First-principles data

According to DFT (r2SCAN), Hf5N4 [I4/m] (without spin polarization) has a shear modulus of 130 GPa and a Young's modulus of 331 GPa.
At the DFT (r2SCAN) level, AuGd2Ge [Amm2] shows a shear modulus of 40 GPa and a Young's modulus of 102 GPa.
According to DFT (r2SCAN), Cu3Y2 [Cmce] has a shear modulus of 23 GPa and a Young's modulus of 62 GPa.
At the DFT (r2SCAN) level, Ti4CdN3 [P63/mmc] shows a shear modulus of 113 GPa and a Young's modulus of 284 GPa.
According to r2SCAN+rVV10, Cu15MgLa16Sb32 [I-42m] has a shear modulus of 34 GPa and a Young's modulus of 89 GPa.
At the DFT (r2SCAN) level, MgLaSi [Pnma] shows a shear modulus of 36 GPa and a Young's modulus of 89 GPa.
According to r2SCAN+U, W7NbZn16O32 [C2] has a shear modulus of 45 GPa and a Young's modulus of 116 GPa.
At the DFT (r2SCAN) level, ordered CdTe0.25Se0.75 [Pmm2] shows a shear modulus of 15 GPa and a Young's modulus of 41 GPa.
At the DFT (r2SCAN) level, Zr6CoAs2 [P-62m] shows a shear modulus of 72 GPa and a Young's modulus of 183 GPa.
At the r2SCAN+rVV10 level, Al2Se2S [Cc] shows a shear modulus of 25 GPa and a Young's modulus of 61 GPa.
At the r2SCAN+rVV10 level, Mg3Te2Se [Cc] shows a shear modulus of 14 GPa and a Young's modulus of 39 GPa.
According to DFT (r2SCAN), Be2Pt3Fe [P4/mmm] has a shear modulus of 109 GPa and a Young's modulus of 280 GPa.